DFT results

formula & symmetry & case & method & remark & result \\
\hline
MgAl₂O₄ spinel & Fd-3m, cubic & K-on-Mg substitution & HSE06 & - & distance from the K atom to its nearest neighbour, O (charge +3) 2.20 Å; displacement of the K atom from the lattice site (charge +3) 0.01 Å; distance from the K atom to its nearest neighbour, O (charge +2) 2.30 Å; displacement of the K atom from the lattice site (charge +2) 0.55 Å; distance from the K atom to its nearest neighbour, O (charge +1) 2.17 Å; displacement of the K atom from the lattice site (charge +1) 0.15 Å \\
paratellurite (TeO₂) & - & K-on-Te substitution & r²SCAN & - & distance from the K atom to its nearest neighbour, O (charge +1) 2.51 Å; displacement of the K atom from the lattice site (charge +1) 0.58 Å; distance from the K atom to its nearest neighbour, O (charge -1) 2.50 Å; displacement of the K atom from the lattice site (charge -1) 0.64 Å; distance from the K atom to its nearest neighbour, O (charge -3) 2.53 Å; displacement of the K atom from the lattice site (charge -3) 0.63 Å \\
ordered Hf₀.₅Zr₀.₅O₂ & Cmmm, orthorhombic & K at an interstitial site & HSE06 & this charge state isn't settled & distance from the K atom to its nearest neighbour, O (charge +1) 2.28 Å; distance from the K atom to its nearest neighbour, O (charge -2) 2.28 Å; distance from the K atom to its nearest neighbour, O (charge -3) 2.28 Å \\